crystal & space group & case & functional & remark & result \\
\hline
β-gallium(III) oxide & - & Zn_Ga-C_O pair, net charge +3, O and Ga sites with O–Ga bond lengths of 1.84–1.94 Å (×3) and 1.84–1.87 Å (×4) respectively & DFT-r2SCAN & - & average Bader charge of 2 O atoms 4.0 Å from the defect center -1.29 e; Bader partial charge q on one gallium atom lying 4.1 Å from the defect center 1.97 e; Bader partial charge q on one oxygen atom lying 4.3 Å from the defect center -1.28 e; Bader partial charge q on one gallium atom lying 4.4 Å from the defect center 1.92 e \\
HfO₂(001) (monoclinic, fluorinated, bridging F: 7.6 nm⁻²) & - & O atom (in C6H15O3Si; bonded to C and Si, and to Hf of the surface) of reacted Si(OEt)4 (split into C6H15O3Si (on Hf and O) and C2H5O (on Hf)), coverage = 0.95/nm2 & r2SCAN on r2SCAN+rVV10 geometries & one of several forms of this termination; the surface is metastable, as it has a lower form; other products may be lower & Q_Bader of O (ground state) -1.37 e; Bader charge on core-ionised O, counting the hole's positive charge -0.80 e; adsorbate Bader electron gain in the core-hole state (overstates charge transfer) 0.15 \\
α-cristobalite SiO₂(101) with 4.9 Q³ silanols/nm² & - & O atom (in C4H12NO3Si; bonded to 2 O) of the adsorbed product of the step O-SiMe2(NMe2)* + O3 → O-SiMe(NMe2)(OOOMe)* (earlier: SiMe2(NMe2)2 binds at O-H and loses NMe2 as HNMe2), coverage = 0.61/nm2 & r2SCAN on r2SCAN+rVV10 geometries & the product may have lower forms; less sure, as electrons probably drifted into a level that the hole pulls down & Bader charge on core-ionised O, counting the hole's positive charge 0.00 e; adsorbate Bader electron gain in the core-hole state (overstates charge transfer) 0.10 \\
zircon-type ZrSiO₄ & - & V_O-N_O pair, charge -1, atom: O with 1 Si at 1.64 Å and 2 Zr at 2.10 to 2.31 Å, 2.5 Å from the defect & DFT-r2SCAN & - & QTAIM atomic charge of O in the ground state -1.47 e; shift in the QTAIM atomic charge of O from its value in the defect-free crystal 0.01 e \\
baddeleyite (zirconium dioxide) & - & Ta_Zr-Ga_Zr pair, charge 0, atom: O with 1 Ga at 2.02 Å, 1 Ta at 2.05 Å and 1 Zr at 2.13 Å, 2.0 Å from the defect & DFT-r2SCAN & - & QTAIM atomic charge of O in the ground state -1.27 e; shift in the QTAIM atomic charge of O from its value in the defect-free crystal 0.03 e \\
hydroxylated h-La₂O₃(0001) with 10.0 OH nm⁻² & - & surface O atom (bonded to H and 2 La; accepting an H bond from O, donating an H bond to O; 0.4 Å below the adsorbate-free surface's top heavy atom) beside the adsorbed product of the step OH* + H2O2 → OOH* + H2O, coverage = 0.83/nm2 & r2SCAN on r2SCAN+rVV10 geometries & one of several forms of this termination; the surface is metastable, as it has a lower form; the product may have lower forms & Q_Bader of O (ground state) -1.36 e \\
HfZrO4 & Pc & Si on Hf's site next to Ta on Hf's site, polar orthorhombic phase, Hf and Zr in alternate (001) planes, charge -1 & DFT-r2SCAN & - & Bader partial charge q on one oxygen atom lying 2.8 Å from the defect center -1.33 e; Bader partial charge q on one oxygen atom lying 3.2 Å from the defect center -1.29 e; Bader partial charge q on one oxygen atom lying 3.3 Å from the defect center -1.28 e; Bader partial charge q on one oxygen atom lying 3.5 Å from the defect center -1.31 e; Bader charge of one O atom 3.6 Å from the defect center (lower value of the 2 types at that distance) -1.49 e; O QTAIM charge (single atom, 3.6 Å from the defect centre, higher-valued of 2 site types there) -1.27 e \\
hydroxylated anatase TiO₂(001) slab with 4.7 terminally bound OH per nm² of surface & - & surface O atom (bonded to H and Ti, and to Al of the adsorbate; donating an H bond to O; level with the adsorbate-free surface's top heavy atom) beside intact adsorbed AlMe2Cl, coverage = 0.78/nm2 & r2SCAN on r2SCAN+rVV10 geometries & the real surface's full reconstruction is left out; at best metastable, as a reacted form is lower & Q_Bader of O (ground state) -1.39 e; Bader charge on core-ionised O, counting the hole's positive charge -0.86 e \\